{"formula": "Ba2YMoO6", "sg": "No. 225", "case": "(110) surface, 8.8 Å thick layer", "xc": "r²SCAN", "E_vac − EF [eV]": 2.87}
{"formula": "In3Sn", "sg": "No. 221", "case": "(111) surface, 10.8 Å thick layer", "xc": "r²SCAN", "E_vac − EF [eV]": 3.79}
{"formula": "Ag7Cu2", "sg": "No. 12", "case": "(100) surface, 8.6 Å thick layer", "xc": "LDA", "E_vac − EF [eV]": 4.68}
{"formula": "BaAsF", "sg": "No. 12", "case": "(010) surface, 4.5 Å thick layer", "xc": "rev-vdW-DF2", "E_vac − EF [eV]": 2.89}
{"formula": "Co2AuCuSn4", "sg": "No. 164", "case": "(11-20) surface, 10.1 Å thick layer", "xc": "HSE06", "E_vac − EF [eV]": 4.57}
{"formula": "CoNi5", "sg": "No. 65", "case": "(010) surface, 10.4 Å thick layer", "xc": "HSEsol", "remark": "doubtful: the run may have ended in a false, metastable or unconverged electronic or spin state", "E_vac − EF [eV]": 4.54}
{"formula": "La4RhPd", "sg": "No. 124", "case": "(101) surface, 4.7 Å thick layer", "xc": "PBEsol", "E_vac − EF [eV]": 2.75}
{"formula": "Ta8Pt", "sg": "No. 69", "case": "(001) surface, 13.6 Å thick layer", "xc": "v2-sregTM", "E_vac − EF [eV]": 4.84}
{"formula": "IrAg2Zn8", "sg": "No. 71", "case": "(001) surface, 17.0 Å thick layer", "xc": "PBEsol", "E_vac − EF [eV]": 4.16}
{"formula": "Nb4Pt", "sg": "No. 12", "case": "(100) surface, 19.9 Å thick layer", "xc": "r²SCAN", "E_vac − EF [eV]": 3.60}
{"formula": "Hf2Te", "sg": "No. 12", "case": "(100) surface, 22.6 Å thick layer", "xc": "HSE06", "E_vac − EF [eV]": 4.02}
{"formula": "Y6In3O2", "sg": "No. 139", "case": "(101) surface, 4.6 Å thick layer", "xc": "MS1", "E_vac − EF [eV]": 2.62}
{"formula": "Ba2AgCu", "sg": "No. 160", "case": "(11-20) surface, 4.6 Å thick layer", "xc": "AM05", "E_vac − EF [eV]": 1.82}
{"formula": "La2IrPd", "sg": "No. 38", "case": "(010) surface, 3.9 Å thick layer", "xc": "optB88-vdW", "E_vac − EF [eV]": 1.74}
{"formula": "RuB2", "sg": "Pmmn", "case": "(100) surface, 5.7 Å film", "xc": "r²SCAN", "E_vac − EF [eV]": 5.07}
{"formula": "hexagonal ZnIn2S4", "sg": "No. 186", "case": "free-standing 2D crystal, 1-layer", "xc": "rev-vdW-DF2", "remark": "doubtful", "E_vac − EF [eV]": 6.68}
{"formula": "Nb8Au", "sg": "No. 139", "case": "(101) surface, 6.4 Å thick layer", "xc": "PBEsol", "E_vac − EF [eV]": 3.79}
{"formula": "Sc5Rh6Ga", "sg": "No. 71", "case": "(001) surface, 20.0 Å thick layer", "xc": "PBEsol", "E_vac − EF [eV]": 4.08}
{"formula": "Ta4Cr", "sg": "No. 87", "case": "(100) surface, 7.2 Å thick layer", "xc": "SCAN+rVV10", "E_vac − EF [eV]": 4.06}
{"formula": "ScPdAu4", "sg": "No. 12", "case": "(010) surface, 17.3 Å thick layer", "xc": "PBEsol", "E_vac − EF [eV]": 4.92}
{"formula": "PdAu4In", "sg": "No. 12", "case": "(100) surface, 17.4 Å thick layer", "xc": "HSE06", "E_vac − EF [eV]": 4.86}
{"formula": "Sr2PdAg", "sg": "No. 123", "case": "(110) surface, 5.3 Å thick layer", "xc": "r²SCAN", "E_vac − EF [eV]": 2.25}
{"formula": "Mg2Sc3Ni2", "case": "(110)-oriented film, roughly 11 angstroms thick, using the ordered phase's crystallographic axes", "xc": "HSEsol", "remark": "doubtful", "E_vac − EF [eV]": 3.65}
{"formula": "Ta4VMo", "case": "(110)-oriented film, approximately 9 Å thick, with Ti on the outermost V sites", "xc": "TM", "E_vac − EF [eV]": 4.80}
{"formula": "Ti2Mo3", "sg": "R-3m", "case": "(11-20) surface, 11.0 Å film", "xc": "r²SCAN", "E_vac − EF [eV]": 4.64}
{"formula": "Zr2Pd4ZnAl", "sg": "P-3m1", "case": "(10-10) surface, 11.1 Å film", "xc": "vdW-DF3-opt2", "E_vac − EF [eV]": 4.13}
{"formula": "SrY3In2", "sg": "No. 26", "case": "(110) surface, 4.7 Å thick layer", "xc": "PBEsol", "E_vac − EF [eV]": 3.25}
{"formula": "NaCu4S4", "sg": "No. 164", "case": "(11-20) surface, 7.5 Å thick layer", "xc": "r²SCAN", "E_vac − EF [eV]": 4.93}
{"formula": "YScSi", "sg": "No. 139", "case": "(100) surface, 8.3 Å thick layer", "xc": "rMS-RPBEl", "E_vac − EF [eV]": 3.07}
{"formula": "YFe4Sn6", "sg": "No. 121", "case": "(001) surface, 9.4 Å thick layer", "xc": "HSE06", "E_vac − EF [eV]": 4.61}
{"formula": "Y3Si", "case": "(010) film, about 14 Å thick, with Lu for the outermost Y", "xc": "BEEF-vdW", "E_vac − EF [eV]": 3.26}
{"formula": "Cr4Al", "sg": "I4/m", "case": "(110) surface, 13.6 Å film", "xc": "HSE06", "E_vac − EF [eV]": 3.98}